[HSE06 hybrid DFT] SrMn₂F₆ [P-31m] (remark: without LO-TO splitting): highest phonon wavenumber at q = 0 (without LO–TO splitting) = 415 1/cm
[GGA-PBEsol] NaGaSn [P63/mmc]: electronic density of states near the Fermi level (within about 0.2 eV) = 0.110 states/eV per atom, modulus of rigidity (Hill average) = 17.73 GPa, Hill Young's modulus E_H = 43.37 GPa, stiffness matrix element C11 = 101.0 GPa, stiffness matrix element C12 = 29.08 GPa, stiffness matrix element C13 = 7.51 GPa
[GGA-PBEsol] HfCo₂Ga [Fm-3m], ε = -3% along [111], all other strain components zero: lowest optical phonon frequency at Γ (imaginary shown as negative) = 197.5 1/cm
[r2SCAN meta-GGA] MgCu₃S₂Te₂ [R3m]: ΔH_f = -0.48 eV atom⁻¹
[GGA-PBEsol] SrLuAgSe₃ [Cmcm]: polycrystalline transverse sound velocity = 1.749 km s⁻¹, Debye temperature from elastic constants = 202.1 K
[r2SCAN meta-GGA] MgAgP [P4/nmm]: lowest optical phonon frequency at Γ (imaginary shown as negative) = 52.18 1/cm
[HSE06 hybrid DFT] CrFe₂GaC [P4/mmm] (remark: doubtful): volume per atom = 12.5 Å^3/atom
[SOGGA11] Rh2Ni4In2BC [I4/mmm]: ΔH_f = -0.23 eV atom⁻¹
[PET-OMat-S (machine-learned potential)] MgZrRhIn [F-43m]: bulk modulus B_0 = 105 GPa
[GGA-PBEsol] SrThF6 [R-3] (remark: without LO-TO splitting): highest phonon wavenumber at q = 0 (without LO–TO splitting) = 558 1/cm
[r2SCAN meta-GGA] ScSbSe [P4/nmm], under uniaxial strain of +1.5% in the [001] direction: volume per atom = 24.6 Å^3/atom
[EAM (force field)] CoAuCu [P3m1], +3% biaxial strain in (11-20), no Poisson relaxation: lowest optical phonon frequency at Γ (imaginary shown as negative) = 60.77 1/cm
[EAM (force field)] L12 Pt3Ag [Pm-3m], +1% uniaxial strain along [110]: lowest optical phonon frequency at Γ (imaginary shown as negative) = 99.53 1/cm
[PET-OMat-S (machine-learned potential)] Ti₂Nb₂Ru [R-3m]: bulk modulus B_0 = 157 GPa
[HSE06 hybrid DFT] SnTaNbO6 [Cm], +1% biaxial strain in the (001) plane, other dimensions held (remark: doubtful: a control may not isolate what it is meant to, or may not be quite as described): calculated smallest direct gap = 3.892 eV
[PET-OMat-S (machine-learned potential)] In3BiPt [Cm]: volume per atom = 27.9 Å^3/atom